Computed values

ZrScCo<sub>4</sub>Al<sub>2</sub> (P4/mmm, No. 123); DFT (r2SCAN); density of states within about 0.4 eV of the Fermi level 0.428 states/eV per atom; spin polarisation near the Fermi level 18.41 %; shear modulus (Hill average) 75.77 GPa; Young's modulus (Hill average) 193.4 GPa; largest spin moment on one atom 0.881 μB; energy of mixing from ZrCo2Al and ScCo2Al in the Pm-3m structure -2.993 meV/atom
NbWIr2 (Pmmm), neutral W vacancy, 32-atom cell; DFT-PBEsol; density of states within about 0.4 eV of the Fermi level 0.752 states/eV per atom